Calculated properties

MACE-MPA-0 (machine-learned potential) predicts that Sr2InBiO6 [C2/m] has a formation energy of -2.07 eV atom⁻¹.
DD-RSH-CAM predicts that NaLiZrSe3 [C2/m] (-1.6% biaxial strain in the (001) plane) has a calculated minimum direct band gap of 2.368 eV.
WC gives PbFeO3 [Pm-3m] a total magnetic moment per atom of 0.72 μB per atom.
GGA-PBEsol gives Zn2Si [Fm-3m] a formation energy of 0.11 eV atom⁻¹.
HLE17 gives MnCd3Se4 [P-42m] a calculated bandgap energy of 1.93 eV.
HSE gives Pb3ZnSTe2Se [Pm] a calculated bandgap energy of 1.21 eV.
r²SCAN gives Sb2O2S [C2/c] a V/N of 19.9 Å3/atom.
GGA-PBEsol predicts that SnSi2O6 [Ima2] (remark: without LO-TO splitting) has a top zone-centre optical mode of 1142 1/cm.